DFT results

## GaAlSb2(11-20) surface (R3m, #160), 4.3 Å film
PBE+D3(BJ) results
remark: doubtful: it includes the strain energy of another functional's geometry
surface energy: 0.63 J/m²

## ZrSnS4(110) surface (Imma, #74), 10.2 Å film
MACE-MPA-0+D3(BJ) (machine-learned potential) results
surface energy: 0.61 J/m²

## MnP-type IrSi (Pnma), (001) surface, 12.5 Å film
DFT (r2SCAN) results
remark: doubtful: it includes the strain energy of another functional's geometry
surface energy: 2.42 J/m²

## RuO2 (P42/mnm), (100) surface, 6.7 Å film
SevenNet-l3i5 (machine-learned potential) results
surface energy: 1.47 J/m²

## InAlN2(11-20) surface (P3m1, #156), 5.0 Å film
revPBE+D3(BJ) results
remark: doubtful: it includes the strain energy of another functional's geometry
surface energy: 1.91 J/m²

## Pd3B(001) surface (Pnma, #62), 9.7 Å film
PET-MAD-S 1.6 (machine-learned potential) results
surface energy: 1.48 J/m²

## KSbO2(001) surface (C2/c, #15), 4.6 Å film
PBE+D3(BJ) results
remark: doubtful: it includes the strain energy of another functional's geometry
surface energy: 0.43 J/m²

## HfTiN2 (P-3m1), (10-10) surface, 5.3 Å film
DFT-LDA results
remark: doubtful: it includes the strain energy of another functional's geometry
surface energy: 1.96 J/m²

## Ba2CaOsO6(110) surface (Fm-3m, #225), 11.9 Å film
revPBE results
remark: doubtful: it includes the strain energy of another functional's geometry
surface energy: 0.84 J/m²

## α-quartz SiO2 (P3221), (0001) surface, 7.3 Å film
rigid-ion Morse (force field) results
surface energy: 2.56 J/m²
experimental value: SiO2 (quartz, P3121): mean surface energy 0.78 J/m² (powder)

## PdNiGeSi(100) surface (Pmn2_1, #31), 7.0 Å film
DFT (r2SCAN) results
remark: doubtful: it includes the strain energy of another functional's geometry
surface energy: 1.42 J/m²

## TiO2 (Pnma), (001) surface, 9.0 Å film
SCAN results
remark: doubtful: it includes the strain energy of another functional's geometry
surface energy: 0.86 J/m²
experimental value: TiO2 (rutile, P42/mnm): mean surface energy 2.2 J/m² (anhydrous surface)

## CuO(101) surface (P4_2/mmc, #131), 5.1 Å film
DFT (PBEsol) results
remark: doubtful: it includes the strain energy of another functional's geometry
surface energy: 0.71 J/m²

## Nb2W2Mo(100) surface (C2/m, #12), 6.5 Å film
DFT (PBEsol) results
remark: doubtful: it includes the strain energy of another functional's geometry
surface energy: 3.28 J/m²

## BeGeAs2(11-20) surface (R3m, #160), 5.7 Å film
PW91 results
remark: doubtful: it includes the strain energy of another functional's geometry
surface energy: 0.72 J/m²

## B2 CsI(110) surface, 6.6 Å film
DFT (PBE) results
surface energy: 0.10 J/m²